DFT results

compound  system  functional  remark  result
Ru(0001), with a quarter layer of O in hcp hollows (2×2)  reaction [C6H6N]H* + Ru(EtCp)2 → [C6H6N]Ru(EtCp)* + EtCpH (Ru(EtCp)2 = bis(ethylcyclopentadienyl)ruthenium) at a full inhibitor layer of aniline (bound by aniline → C6H6N* + ½ H2; 4.0 per nm²), 1.76 nm² cell, gas at 10 Pa  transition-state theory on rev-vdW-DF2//r2SCAN+rVV10  not checked against measurements; from a constrained structure, not a true saddle; the final products' energy is unknown; with estimated vibrations  log10 of the net rate per site in s⁻¹ at 150 °C, ignoring competing reactions -56.3; log10 of the net rate per site in s⁻¹ at 250 °C, ignoring competing reactions -45.6; log10 of the net rate per site in s⁻¹ at 350 °C, ignoring competing reactions -38.3
bare W(110)  bis(cyclopentadienyl)dimethylhafnium adsorbed on a full inhibitor layer of aniline (bound by aniline → C6H6N* + ½ H2; 2.7 per nm²), 1.48 nm² cell  rev-vdW-DF2//r2SCAN+rVV10  not checked against measurements; its electronic state is in doubt  molecular adsorption energy (negative if bound) -0.72 eV
amorphous RuO2 film on Ru(0001) bearing 3.8 OH/nm² (model of the native oxide on Ru)  H2O adsorbed on a full inhibitor layer of butanethiol (bound by BuSH + OH* → C4H9S* + H2O; 3.8 per nm²), slab cell with a surface area of 1.57 nm²  optB88-vdW//r2SCAN+rVV10  r2SCAN+rVV10 missed its lab check on layers' densities and losses; its electronic state is in doubt; one patch of a glass that a learned potential made  molecular adsorption energy (negative if bound) -0.77 eV
amorphous HfO2 surface with an OH density of 6.7 nm⁻²  reaction O-H* + HfCl4 → O-HfCl3* + HCl at a full inhibitor layer of methanethiol (bound by MeSH + OH* → CH3S* + H2O; 3.3 per nm²), less one molecule per cell,, cell footprint 1.19 nm², gas pressure set to 10 Pa  transition-state theory on rev-vdW-DF2//r2SCAN+rVV10  not checked against measurements; from a constrained structure, not a true saddle; one patch of a glass that a learned potential made; with estimated vibrations  log10 of the forward rate constant from the adsorbed state (s⁻¹) at 250 °C 3.8; log10 of the probability of reaction per gas-surface collision at 250 °C -1.9
model native oxide of W: a-WO3, 4.1 OH nm⁻²  reaction C5H13O2Si* + H2 → C5H14O2Si + H* at a full inhibitor layer of trimethoxy(propyl)silane (bound by Si(nPr)(OMe)3 + H* → SiC5H13O2* + CH4O; 2.0 per nm²), slab cell with a surface area of 1.46 nm²  r2SCAN+rVV10  one patch of a glass that a learned potential made; the saddle covers only part of the step  Si–H separation at the saddle point for the bond that forms 1.68 Å; H–O separation at the saddle point for the bond that forms 1.09 Å; interatomic H–H distance at the TS for a bond that breaks 1.21 Å; Si–O separation at the saddle point for the bond that breaks 1.78 Å; minimum possible magnitude of the transition state's imaginary frequency 917 cm⁻¹
native oxide of molybdenum, modeled as amorphous MoO3 with 4.1 OH per nm²  reaction Ru(EtCp)2 → C14H17Ru* + H* (by C-H scission; Ru(EtCp)2 = bis(ethylcyclopentadienyl)ruthenium) at a full inhibitor layer of (dimethylamino)trimethylsilane (bound by SiMe3(NMe2) + H* → SiC3H9* + C2H7N; 2.7 per nm²), less one molecule per cell,, cell footprint 1.46 nm², gas pressure set to 10 Pa  transition-state theory on rev-vdW-DF2//r2SCAN+rVV10  not checked against measurements; a lower path may exist; a surface atom is drawn up, over an unknown barrier; from a constrained structure, not a true saddle; one patch of a glass that a learned potential made; with estimated vibrations  Arrhenius E_a of the reaction from the adsorbed state at 250 °C 1.28 eV; log10 of the forward rate constant from the adsorbed state (s⁻¹) at 250 °C 1.3; log10(k_rev/s⁻¹) at 250 °C 10.8; log10 of forward reaction events per site per second at 250 °C, disregarding the reverse reaction -3.6
amorphous SiO2 with 4.1 OH per nm²  H2 adsorbed on a full inhibitor layer of butyltrihydroxysilane (bound by Si(nBu)(OH)3 + H* → SiC4H11O2* + H2O; 2.8 per nm²), 1.45 nm² cell  r2SCAN+rVV10  this method missed its lab check on layers' densities and losses; one patch of a glass that a learned potential made; the slab has a lower form  molecular adsorption energy (negative if bound) -0.07 eV
F-terminated amorphous Al2O3 (7.2 F nm⁻²)  bis(ethylcyclopentadienyl)ruthenium adsorbed, cell footprint 1.11 nm², gas pressure set to 10 Pa  transition-state theory on HSE06-D3(BJ)//r2SCAN+rVV10  not checked against measurements; one patch of a glass that a learned potential made; the slab has a lower form  log10 θ_mol,eq (fractional, non-reactive) at 250 °C -1.4
bare Co(0001) surface  reaction Ru(chd)(CO)3 → C9H7O3Ru* + H* (by C-H scission; Ru(chd)(CO)3 = tricarbonyl(1,3-cyclohexadiene)ruthenium), cell footprint 0.84 nm², gas pressure set to 10 Pa  transition-state theory on r2SCAN+rVV10  this method missed its lab check on sticking probabilities; a higher saddle may lie on the way; a lower path may exist; assumes that the H is carried off; with estimated vibrations  log10 of the net rate per site in s⁻¹ at 150 °C, ignoring competing reactions 4.2; log10 of the net rate per site in s⁻¹ at 250 °C, ignoring competing reactions 4.2; log10 of the net rate per site in s⁻¹ at 350 °C, ignoring competing reactions 4.1; log10 of the net rate per site in s⁻¹ at 450 °C, ignoring competing reactions 4.1
clean TiN(100) surface  Mo(CO)6 adsorbed on a full inhibitor layer of iodoethane (bound by EtI → C2H5* + I*; 1.7 per nm²), less one molecule per cell,, slab cell with a surface area of 1.78 nm²  r2SCAN+rVV10  not checked against measurements; its electronic state is in doubt  molecular adsorption energy (negative if bound) -1.47 eV
pristine Cu(111) compared to a-TiO2 with a surface OH density of 4.1 per nm²  initial uptake of bis(cyclopentadienyl)dimethylhafnium with no inhibitor, partial pressure of the precursor: 10 Pa  transition-state theory on r2SCAN+rVV10 (no better than guessing on published processes)  this method missed its lab check on sticking probabilities; first steps on ideal surfaces, not a film's selectivity; one patch of a glass that a learned potential made; the limits are for a further step that takes 1 s or no time; this approach missed its lab check on selectivity; uptake on Cu(111) may be too high  lower bound on the base-10 logarithm of the uptake rate on Cu(111) relative to TiO2 at 150 °C -6.3; lower bound on the base-10 logarithm of the uptake rate on Cu(111) relative to TiO2 at 250 °C -5.9; lower bound on the base-10 logarithm of the uptake rate on Cu(111) relative to TiO2 at 350 °C -5.2; upper end of the range of log10(rate on Cu(111) / rate on TiO2) for uptake at 150 °C -2.3; upper end of the range of log10(rate on Cu(111) / rate on TiO2) for uptake at 250 °C -2.9
Si(100)-(2×1) surface with one NH2 and one H per dimer and all NH2 groups aligned on one side of the row  reaction Ru(dmbd)(CO)3 → Ru(dmbd)(CO)2* + CO (Ru(dmbd)(CO)3 = tricarbonyl(2,3-dimethylbutadiene)ruthenium), cell footprint 1.18 nm², gas pressure set to 10 Pa  transition-state theory on rev-vdW-DF2//r2SCAN+rVV10  this method missed its lab check on sticking probabilities  log10 of the net rate per site in s⁻¹ at 150 °C, ignoring competing reactions -14.1; log10 of the net rate per site in s⁻¹ at 250 °C, ignoring competing reactions -11.6; log10 of the net rate per site in s⁻¹ at 350 °C, ignoring competing reactions -9.9; log10 of the net rate per site in s⁻¹ at 450 °C, ignoring competing reactions -8.6